Computed values

* InGaZnO4 (amorphous), Zn atom (with a share of the trapped electrons; neighbours O at 1.96, 2.03 and 2.05 Å; nearest metal In at 2.67 Å; 1.94 Å from the defect) at an O vacancy holding one H (charge -1; as H on metal; the missing O was bonded to 1 In, 1 Ga and 1 Zn; nearest metals In at 1.8 Å, Zn at 1.9 Å, Ga at 2.1 Å, In at 2.7 Å and In at 3.5 Å): r2SCAN ΔSCF (remark: not checked against measurements; a learned potential made the glass; it may ionize in a larger cell; metals trap two of the electrons, and in HSE06 such forms are almost never as stable as charge +1; without the cell's charged background, about 0.2 eV higher per unit of positive charge) Zn 2p core-level shift (CLS) from the mean Zn binding energy in the pristine film -0.28 eV
* amorphous Ga-Zn oxide (Ga:Zn = 1:2), Zn atom (neighbours O at 1.91, 1.91 and 2.02 Å; H at 1.71 Å; nearest metal Zn at 2.83 Å; 1.71 Å from the defect) at interstitial H (charge -1; as H on metal; nearest metals Zn at 1.7 Å, Zn at 1.7 Å, Zn at 2.8 Å, Ga at 2.8 Å and Zn at 3.1 Å): HSE06 ΔSCF on r2SCAN geometries (remark: not checked against measurements; a learned potential made the glass; usually not the lowest form at this charge; without the cell's charged background, about 0.2 eV higher per unit of positive charge) Zn 2p core-level shift (CLS) from the mean Zn binding energy in the pristine film -0.27 eV
* amorphous HfO2 on an amorphous InGaZnO4 substrate, Zn atom (bonded to 5 O at 1.92 to 2.23 Å; 0.3 Å into the amorphous InGaZnO4 from the interface) in a stack: PBEsol ΔSCF on HSE06 geometries (remark: atoms' shifts narrowly missed their lab check; one small model of the interface) Zn 2p binding energy shift relative to the average inside the amorphous InGaZnO4 -0.35 eV, initial-state (IS) term of the Zn 2p core-level shift (CLS) with the mean line inside the amorphous InGaZnO4 taken as zero -0.42 eV, final-state screening component of the Zn 2p XPS shift from the mean line in the bulk-like region of the amorphous InGaZnO4 0.07 eV
* amorphous In-Ga-Zn oxide (In:Ga:Zn = 1:3:2), Zn atom (neighbours O at 1.90, 1.94, 2.02, 2.30 and 2.39 Å; nearest metal In at 2.80 Å; 2.41 Å from the defect) at an O vacancy (charge +2; the missing O was bonded to 1 In, 1 Ga and 1 Zn; nearest metals In at 2.4 Å, Zn at 2.4 Å, Ga at 3.2 Å, Ga at 3.3 Å and In at 3.4 Å): HSE06 ΔSCF on r2SCAN geometries (remark: not checked against measurements; a learned potential made the glass; includes a lasting rearrangement of the glass; without the cell's charged background, about 0.2 eV higher per unit of positive charge) Zn 2p core-level shift (CLS) from the mean Zn binding energy in the pristine film 0.44 eV
* amorphous phase of In-Ga-Zn-O with 2:2:1 cation stoichiometry, Zn atom (neighbours O at 1.95, 1.96, 2.02 and 2.05 Å; nearest metal In at 3.05 Å), defect-free, quenched sample 8: LAK ΔSCF on r2SCAN geometries (remark: not checked against measurements; a learned potential made the glass) Zn 2p core-level shift (CLS) from the mean Zn binding energy in the pristine film 0.43 eV
* amorphous In-Ga-Zn oxide (In:Ga:Zn = 3:1:1), Zn atom (neighbours O at 1.89, 1.91 and 1.97 Å; nearest metal In at 2.92 Å; 2.59 Å from the defect) at an O vacancy (charge +2; the missing O was bonded to 1 In and 3 Zn; nearest metals Zn at 2.2 Å, Zn at 2.6 Å, In at 2.7 Å, Zn at 2.7 Å and Zn at 3.3 Å): LAK ΔSCF on r2SCAN geometries (remark: not checked against measurements; a learned potential made the glass; without the cell's charged background, about 0.2 eV higher per unit of positive charge) Zn 2p core-level shift (CLS) from the mean Zn binding energy in the pristine film 0.97 eV
* amorphous phase of In-Ga-Zn-O with 1:1:4 cation stoichiometry, Zn atom (neighbours O at 1.94, 1.98 and 2.01 Å; H at 1.62 Å; nearest metal Zn at 2.88 Å; 1.62 Å from the defect) at an O vacancy holding one H (charge -1; as H on metal; the missing O was bonded to 1 In and 3 Zn; nearest metals Zn at 1.6 Å, Zn at 1.8 Å, In at 2.0 Å, Zn at 2.1 Å and Zn at 3.5 Å): HSE06 ΔSCF on r2SCAN geometries (remark: not checked against measurements; a learned potential made the glass; it may ionize in a larger cell; metals trap two of the electrons, and in HSE06 such forms are almost never as stable as charge +1; without the cell's charged background, about 0.2 eV higher per unit of positive charge) Zn 2p core-level shift (CLS) from the mean Zn binding energy in the pristine film -0.06 eV
* amorphous phase of In-Ga-Zn-O with 1:1:2 cation stoichiometry, random atom, defect-free: r2SCAN ΔSCF (remark: not checked against measurements; a learned potential made the glass) Zn 2p core-level shift (CLS) averaged over 12 sites and referenced to the mean Zn binding energy in the defect-free film -0.09 eV, XPS binding-energy shift of Zn 2p from the zinc average in the defect-free film (lowest value among 12 sites) -0.52 eV, Zn 2p core-level binding energy shift relative to the Zn average in the defect-free film (maximum over 12 sites) 0.40 eV, dispersion (1 s.d.) of zinc 2p core-level shifts among 12 sites 0.26 eV, average Zn 2p binding energy shift of the 8 Zn atoms coordinated by 4 O, with respect to the Zn average in the defect-free film -0.18 eV, average Zn 2p binding energy shift of the 4 Zn atoms coordinated by 5 O, with respect to the Zn average in the defect-free film 0.10 eV
* amorphous In-Ga-Zn oxide (In:Ga:Zn = 10:1:1), Zn atom (neighbours O at 1.90, 1.93, 1.93 and 2.01 Å; nearest metal In at 2.96 Å), defect-free, quenched sample 1: LAK ΔSCF on r2SCAN geometries (remark: not checked against measurements; a learned potential made the glass) Zn 2p core-level shift (CLS) from the mean Zn binding energy in the pristine film -0.25 eV
* amorphous SiO2 on an amorphous InGaZnO4 substrate, Zn atom (bonded to 4 O at 1.92 to 2.07 Å; 2.4 Å from the defect's centre; 6.1 Å into the amorphous InGaZnO4 from the interface) at an O vacancy with added H (charge +3; 6.3 Å into the amorphous InGaZnO4 from the interface) in a stack: r2SCAN ΔSCF on HSE06 geometries (remark: atoms' shifts narrowly missed their lab check; one small model of the interface; includes a wider rearrangement of the stack; atoms move off their sites; the passivant doesn't stay bonded at the defect) Zn 2p binding energy shift relative to the average inside the defect-free amorphous InGaZnO4 0.60 eV
* amorphous HfO2 on an amorphous In3GaZn2O8 substrate, Zn atom (bonded to 3 O at 1.87 to 2.06 Å and 1 N at 1.94 Å; bonded to the added N; 1.3 Å into the amorphous In3GaZn2O8 from the interface) at N on O's site with added H (charge +2; 1.6 Å into the amorphous In3GaZn2O8 from the interface) in a stack: HSE06 ΔSCF (remark: atoms' shifts narrowly missed their lab check; one small model of the interface; includes a wider rearrangement of the stack; a lower structure may be missing) Zn 2p binding energy shift relative to the average inside the defect-free amorphous In3GaZn2O8 -0.15 eV
* zincite (zinc oxide), lithium–hydrogen defect pair (Li_Zn–H_i), charge 0, atom: Zn with 4 O at 1.96 to 2.00 Å and 1 Li at 2.61 Å, 2.6 Å from the defect: PBEsol ΔSCF on r2SCAN geometries (remark: such values missed their lab check, which had only other elements) E_B(Zn 2p) − E_B(Zn 2p, perfect crystal) -0.02 eV